Computed values

Formula & Space group & System & Method & Result & experiment \\
\hline
tetragonal silver gallium selenide & P$\bar{4}$m2, tetragonal & start: r²SCAN & G₀W₀@r2SCAN & smallest vertical quasi-particle gap at the G₀W₀ level with an r²SCAN reference 1.04 eV; smallest vertical gap minus band gap by single-shot GW on r2SCAN orbitals 0.00 eV & AgGaSe2 (chalcopyrite, I-42d): band gap 1.8 eV (298 K, direct) \\
trigonal Pb$_2$TiZr$_3$C$_2$ & P3m1, trigonal & - & DFT-r2SCAN & formation energy per atom -0.7 eV per atom & - \\